formula & theory & remark & result \\
\hline
Nb$_2$B$_3$(010) grown on hexagonal CdSe(11$\bar{2}$0) & r2SCAN+rVV10 & - & smallest cross-interface atomic separation 2.61 angstrom; interface dipole barrier -0.505 eV \\
interface of ZnO with Mg$_{0.375}$Cd$_{0.125}$Zn$_{0.5}$O, pseudomorphic on ZnO(10$\bar{1}$0) & HSE06 with spin–orbit coupling & - & conduction band offset (second layer relative to the first layer) 0.175 eV; computed bandgap of the first layer 2.47 eV; computed bandgap of the second layer 3.01 eV \\
a-P$_{0.6}$Al$_{0.4}$O$_{2.1}$ on 4H-SiC & r2SCAN with hybrid band edges & a learned potential made the glass; this method failed a lab check: barrier for electrons & ΔE$_c$ (barrier for electrons) 3.11 eV \\
CoSr on amorphous ZrO2 & DFT-r2SCAN & a learned potential made the glass & Φ$_m$,vac (separated metal slab) 2.68 eV; work of adhesion W$_{ad}$ for rigid separation 2.64 J m-2 \\
CaGeN$_2$(101)/Fe$_2$O$_3$(10$\bar{1}$1) heterostructure & r2SCAN+rVV10 with HSE06 band edges & - & valence band offset (film relative to the substrate) 0.627 eV; conduction band offset (film relative to the substrate) 1.19 eV \\
ZrSi$_2$(001) grown on InS(010), coincidence cell 3 & r2SCAN+rVV10 & this method failed a lab check: work of separation & interfacial work of separation 1.29 J m-2 \\
Co$_2$MnSi(111) grown on In(101) & r2SCAN+rVV10 & - & interfacial work of separation 2.90 J m-2; smallest cross-interface atomic separation 2.44 angstrom; contact potential difference Φ(film) − Φ(substrate) -0.275 eV \\
LaZn(111) grown on Mg$_2$Si(111) & r2SCAN+rVV10 & this method failed a lab check: work of separation & interfacial work of separation 1.44 J m-2 \\
SrSi$_6$N$_8$(010)/SnO$_2$(100) heterostructure, coincidence cell 2 & r2SCAN+rVV10 with HSE06 band edges & - & valence band offset (film relative to the substrate) 2.03 eV; conduction band offset (film relative to the substrate) 3.62 eV \\
F-43m ZnSe(100) on I-4 Cu2ZnSnS4(100) & r2SCAN+rVV10 & - & smallest cross-interface atomic separation 2.34 angstrom \\
Ca$_4$As$_2$O(101)/RbHoS$_2$(0001) heterostructure & r2SCAN+rVV10 with HSE06 band edges & 4f levels left out & valence band offset (film relative to the substrate) 1.80 eV; conduction band offset (film relative to the substrate) 0.507 eV \\
BaMg$_2$P$_2$(0001) grown on CaCN$_2$(01$\bar{1}$2) & r2SCAN+rVV10 & - & interfacial work of separation 0.873 J m-2; smallest cross-interface atomic separation 2.13 angstrom; interface dipole barrier 0.839 eV \\
ML PbI$_2$/Ti(0001) & r2SCAN+rVV10 with HSE06 band edges & the sheet didn't stay whole; this method failed a lab check: a barrier's change between two contacts, against spectra & barrier height Φ$_{Bp}$ 1.47 eV \\
HoTl(110) grown on Nb$_3$B$_4$(001) & r2SCAN+rVV10 & - & interfacial work of separation 3.49 J m-2; smallest cross-interface atomic separation 2.91 angstrom; contact potential difference Φ(film) − Φ(substrate) -0.242 eV \\
β-In0.25Ga1.75O3/β-Ga2O3 on β-In0.25Ga1.75O3(001) & a dielectric-dependent hybrid with spin–orbit coupling & this method failed a lab check: barrier for holes & valence band offset (first layer relative to the second layer) -0.0456 eV \\
interface of GaAs with In$_{0.5}$Al$_{0.25}$Ga$_{0.25}$As$_{0.25}$P$_{0.75}$, pseudomorphic on GaAs(001) & HSE06 with spin–orbit coupling & - & conduction band offset (second layer relative to the first layer) 0.190 eV; valence band offset (first layer relative to the second layer) 0.407 eV; computed bandgap of the first layer 1.30 eV; computed bandgap of the second layer 1.90 eV \\